Computed values

Al3Cr (I4/mmm, no. 139), Mo_Cr, site fraction 1/8 by r2SCAN → substitution energy -0.38 eV
S8Sn2TiW (C2/m, no. 12), Vac_Sn^{0}, supercell of 24 atoms by r2SCAN → average nearest-neighbor outward relaxation at the defect site -0.313 Å, displacement d_max of the most displaced host atom 0.839 Å
SrPO3F (P21/c), (001) surface, 3.4 Å film by r2SCAN → conduction band minimum below the vacuum level 1.37 eV
Fe3N2(001) slab (Pnma, no. 62), thickness t = 16.5 Å by HSE06 → net spin moment 1.85 μB/atom
Ga5AlAs5Sb (Pm), Pb substituting for Al, 1 in 4 by vdW-DF3-opt2 (remark: doubtful: it includes the strain energy of another functional's geometry) → substitution energy 1.81 eV
wolframite-type NbO4Sc, Ba_Sc, site fraction 1/4 by r2SCAN → total spin magnetic moment of the cell 1 μ_B, largest single-site spin moment (m_max) 0.452 μ_B
ordered CdS0.75Te0.25(11-20) slab (R3m, no. 160), thickness t = 6.3 Å by SG4 → conduction band minimum below the vacuum level 3.87 eV
GeNiPt5Si2(100) slab (I-4m2, no. 119), thickness t = 5.8 Å by HSE06 (remark: doubtful: the cell's symmetry or starting geometry may have kept it from a lower structure) → DOS near EF (about ±0.2 eV) 0.281 states/eV per atom
NbRu3 (I4/mmm), Co substituting for Ru (site 2 of 2), 1 in 24 by r2SCAN → lattice parameter along the a axis 3.848 Å, c-axis lattice parameter 7.810 Å, ⟨d⟩ from the doped site to its 12 NNs 2.702 Å, volume change per atom -0.715 %
MoTlOI4 (C2), sheet, 2 layers by rVV10 (remark: not the ground state) → cleavage energy 0.36 J m-2
CsKLi2Se4Ti (P2, no. 3) by r2SCAN → ΔEf -1.50 eV/atom
InMgSc2 (P4/mmm, no. 123), Cd_In, site fraction 1/8 by HSE06 → DOS near EF (about ±0.4 eV) 0.552 states/eV per atom